Crystal	Case	Method	Remark	Energy of reaction for ligand uptake [eV]
beta-PbF2 (111)	reaction Pb(NMe2)* + F* + Ga(NMe2)3(g) → Pb(NMe2)2* + GaF(NMe2)2(g) at a top Pb atom (originally bonded to 7 F), 1.35 nm² cell	RPBE//r2SCAN+rVV10	not checked against measurements; may include a rearrangement of the surface	1.16
sixfold-coordinated site on the α-AlF3 (01-12) surface	reaction AlI2* + F* + SiI4(g) → AlI3* + SiFI3(g) at a top Al atom (originally bonded to 6 F), 1.92 nm² cell	ωB97M-V//r2SCAN+rVV10	not checked against measurements; a state may be metastable	1.60
β-ZrF4(100)	reaction Zr(CH3COO)2* + F* + CH3COOH(g) → Zr(CH3COO)3* + HF(g) at a top Zr atom (originally bonded to 6 F), 1.54 nm² cell	ωB97M-V//r2SCAN+rVV10	not checked against measurements	-0.35
LaCl3(10-10) facet	reaction LaBr* + Cl* + HBr(g) → LaBr2* + HCl(g) at a top La atom (originally bonded to 8 Cl), 1.96 nm² cell	RPBE//r2SCAN+rVV10	not checked against measurements	-0.04
fluorinated (-111) facet of m-ZrO2 carrying 18.0 F per square nanometre	reaction Zr* + NMe3(g) → Zr(NMe3)* at a top Zr atom (originally bonded to 6 F; already out on the surface, 6.4 Å from its lattice site), in a rebuilt form of the surface, 1.33 nm² cell	HSE06-D3(BJ)//r2SCAN+rVV10	not checked against measurements; the surface has many rebuilt forms, and lower ones may exist; the surface is metastable, as it has a lower form	-1.75
fluorinated α-Al2O3(0001), θ(F) = 10.2 nm⁻²	reaction Al* + F* + CH3COOH(g) → Al(CH3COO)* + HF(g) at a top Al atom (originally bonded to 3 F and 3 O), in a rebuilt form of the surface, 1.37 nm² cell	ωB97M-V//r2SCAN+rVV10	not checked against measurements; the surface has many rebuilt forms, and lower ones may exist	-1.39
fluorinated bixbyite In2O3(111), with 3.4 F per nm²	reaction In* + PEt3(g) → In(PEt3)* at a top In atom (originally bonded to 3 O and 3 F), 1.78 nm² cell	ωB97M-V//r2SCAN+rVV10	not checked against measurements; a state may be metastable	-1.31
ScF3(100) at its sixfold site	reaction Sc(OCH3)* + F* + CH3OH(g) → Sc(OCH3)2* + HF(g) at a top Sc atom (originally bonded to 6 F), 1.62 nm² cell	rev-vdW-DF2//r2SCAN+rVV10	not checked against measurements	0.47
CuBr(110) facet	reaction Cu(CO)* + CO(g) → Cu(CO)2* at a top Cu atom (originally bonded to 3 Br), 1.78 nm² cell	HSE06-D3(BJ)//r2SCAN+rVV10	not checked against measurements; a state may be metastable; the whole slab distorted, so it may not be the real surface	0.05
CuCl(110) facet	reaction Cu* + THF(g) → Cu(THF)* at a top Cu atom (originally bonded to 3 Cl), 1.60 nm² cell	HSE06-D3(BJ)//r2SCAN+rVV10	not checked against measurements; the whole slab distorted, so it may not be the real surface	-0.92
GaF3(01-12) surface at its five-coordinated site	reaction GaH2* + F* + H2(g) → GaH3* + HF(g) at a top Ga atom (originally bonded to 5 F), 2.01 nm² cell	HSE06-D3(BJ)//r2SCAN+rVV10	not checked against measurements; a state may be metastable	1.12
CaF2(111) facet	reaction Ca(CO)* + CO(g) → Ca(CO)2* at a top Ca atom (originally bonded to 7 F), 1.52 nm² cell	rev-vdW-DF2//r2SCAN+rVV10	not checked against measurements; a state may be metastable	2.59
bare bixbyite Y2O3(111)	reaction YCl3* + en(g) → YCl3(en)* (en = ethylenediamine) at a top Y atom (originally bonded to 5 O), 1.94 nm² cell	HSE06-D3(BJ)//r2SCAN+rVV10	not checked against measurements; a state may be metastable	-0.80
MnCl2(10-14) facet	reaction Mn* + Cl* + NH3(g) → Mn(NH2)* + HCl(g) at a top Mn atom (originally bonded to 5 Cl), 1.58 nm² cell	rev-vdW-DF2//r2SCAN+rVV10	not checked against measurements	0.89
bare NiO(100)	reaction NiCl2* + NH3(g) → NiCl2(NH3)* at a top Ni atom (originally bonded to 5 O), 1.38 nm² cell	RPBE//r2SCAN+rVV10	not checked against measurements	-0.39
CdF2(111) facet	reaction Cd* + NH3(g) → Cd(NH3)* at a top Cd atom (originally bonded to 7 F), 1.50 nm² cell	rev-vdW-DF2//r2SCAN+rVV10	not checked against measurements	-1.02
chlorinated monoclinic HfO2(-111), with 9.2 Cl per nm²	reaction Hf* + CNCH3(g) → Hf(CNCH3)* at a top Hf atom (originally bonded to 4 O and 3 Cl), 1.31 nm² cell	ωB97M-V//r2SCAN+rVV10	not checked against measurements; includes the strain of a crowded layer; may include a rearrangement of the surface	-1.40
CuO (111) surface, no adsorbates	reaction CuCl2* + PMe3(g) → CuCl2(PMe3)* at a top Cu atom (originally bonded to 3 O), 1.39 nm² cell	rev-vdW-DF2//r2SCAN+rVV10	not checked against measurements; a state may be metastable; its electronic state is in doubt; r2SCAN+rVV10 distorts this crystal's cell	-1.02
α-PdCl2(110)	reaction Pd* + Cl* + CF3COOH(g) → Pd(CF3COO)* + HCl(g) at a top Pd atom (originally bonded to 4 Cl), 1.55 nm² cell	rev-vdW-DF2//r2SCAN+rVV10	not checked against measurements	0.60
CoF2(110) facet	reaction Co* + F* + Hacac(g) → Co(acac)* + HF(g) at a top Co atom (originally bonded to 5 F), 1.25 nm² cell	RPBE//r2SCAN+rVV10	not checked against measurements; its electronic state is in doubt	0.22
SnF4(001)	reaction Sn(acnac)* + F* + Hacnac(g) → Sn(acnac)2* + HF(g) (acnac = 4-iminopent-2-en-2-olate) at a top Sn atom (originally bonded to 6 F), 1.65 nm² cell	HSE06-D3(BJ)//r2SCAN+rVV10	not checked against measurements	-0.41
NiCl2(10-14) with an extra NiCl2 formula unit	reaction Ni(PEt3)* + PEt3(g) → Ni(PEt3)2* at the added Ni atom (originally bonded to 4 Cl), 1.44 nm² cell	r2SCAN+rVV10	not checked against measurements; another spin state is close in energy	-1.41
ZnF2(110) with an extra ZnF2 formula unit	reaction Zn* + TMEDA(g) → Zn(TMEDA)* (TMEDA = tetramethylethylenediamine) at the added Zn atom (originally bonded to 5 F), 1.65 nm² cell	HSE06-D3(BJ)//r2SCAN+rVV10	not checked against measurements	-2.56
NiF2(110)	reaction Ni* + F* + C2H6(g) → Ni(C2H5)* + HF(g) at a top Ni atom (originally bonded to 5 F), 1.20 nm² cell	r2SCAN+rVV10	not checked against measurements	2.26
LaF3(0001)	reaction La* + F* + NH3(g) → La(NH2)* + HF(g) at a top La atom (originally bonded to 9 F), 1.33 nm² cell	rev-vdW-DF2//r2SCAN+rVV10	not checked against measurements	1.48
InF3(01-12) facet	reaction In* + F* + iPrOH(g) → In(OiPr)* + HF(g) at a top In atom (originally bonded to 6 F), 1.17 nm² cell	RPBE//r2SCAN+rVV10	not checked against measurements	0.38
amorphous-state ZrF4	reaction ZrBr2* + F* + SiBr4(g) → ZrBr3* + SiFBr3(g) at a top Zr atom (originally bonded to 6 F), 1.39 nm² cell	HSE06-D3(BJ)//r2SCAN+rVV10	not checked against measurements; a state may be metastable; one site of one small amorphous model	0.26
AgCl(100)	reaction Ag(py)* + pyridine(g) → Ag(py)2* (py = pyridine) at a top Ag atom (originally bonded to 4 Cl), 1.81 nm² cell	RPBE//r2SCAN+rVV10	not checked against measurements; a state may be metastable; the whole slab distorted, so it may not be the real surface	-0.03
MgF2(110) facet	reaction Mg(OiPr)* + F* + iPrOH(g) → Mg(OiPr)2* + HF(g) at a top Mg atom (originally bonded to 5 F), 1.58 nm² cell	RPBE//r2SCAN+rVV10	not checked against measurements; a state may be metastable	1.91
amorphous-state HfF4	reaction HfH3* + F* + H2(g) → HfH4* + HF(g) at a top Hf atom (originally bonded to 6 F), 1.39 nm² cell	r2SCAN+rVV10	not checked against measurements; includes a rearrangement of the surface; one site of one small amorphous model	2.12
fluorinated MgO(111), with 13.1 F per nm²	reaction Mg(CH3)* + F* + CH4(g) → Mg(CH3)2* + HF(g) at a top Mg atom (originally bonded to 3 O and 3 F), 1.22 nm² cell	r2SCAN+rVV10	not checked against measurements	3.31
fluorinated (110) surface of rutile SnO2 bearing 9.3 F atoms per nm²	reaction Sn(CH3)2* + F* + CH4(g) → Sn(CH3)3* + HF(g) at a top Sn atom (originally bonded to 5 O and 1 F), 1.29 nm² cell	rev-vdW-DF2//r2SCAN+rVV10	not checked against measurements; a state may be metastable; sensitive to the slab's thickness	1.33